Simulation summary

Within PBE, DyIr2BeSi [P4/nmm, no. 129] is found to have a density of 12.32 g/cm^3, a decomposition energy ΔEd (compound minus competing phases) of -27 meV/atom and a DOS(EF) of 0.42 per eV per atom.
Within r2SCAN, BaMn4O8 [I4/m, no. 87] is found to have a cell volume per atom of 10.9 Å^3/atom.
Within r2SCAN, Ag2PdBr3Cl3 [P31m] is found to have a cell volume per atom of 23.8 Å^3/atom.
KMnO2 [P2_1/m, no. 11] was studied in r2SCAN+U+rVV10, where its site magnetic moment (max.) equals 3.30 μB, its volume magnetization μ0M equals 0.00 T and its energy gain of the FM state over the most stable alternative spin configuration equals -54.2 meV per magnetic atom.